Calculated properties

| formula | symmetry | system | method | remark | result |
|---|---|---|---|---|---|
| TlLa2NbMo2O12 | P-1, No. 2 | - | r2SCAN | - | rigidity modulus 21 GPa; Young's modulus 55 GPa |
| LuMgZn2 | Fm-3m | (331) surface | r2SCAN | - | work function 3.91 eV |
| AsSF | P212121 | - | r2SCAN+rVV10 | - | formation energy -1.06 eV per atom |
| NaGdTi2O6 | Cmc2_1, No. 36 | - | r2SCAN | without LO-TO splitting | ω_max(Γ) 836 cm^-1 |
| Ga2O2NCl5 | P-1, No. 2 | - | r2SCAN+rVV10 | - | formation energy -1.13 eV per atom |
| TcIrSi3 | Pbcn, No. 60 | - | r2SCAN | - | mass density 8.82 g/cm3; energy relative to the most stable decomposition products 11 meV atom⁻¹; cohesive energy 6.10 eV per atom |
| InGa2Se4 | Cc, No. 9 | - | r2SCAN+rVV10 | - | phonon thermal conductivity κph in the direction where it is highest, from the Boltzmann equation with r2SCAN at room temperature 0.58 W m⁻¹ K⁻¹ |
| PaMnC2 | P4/nmm, No. 129 | - | r2SCAN | - | formation energy -0.33 eV per atom |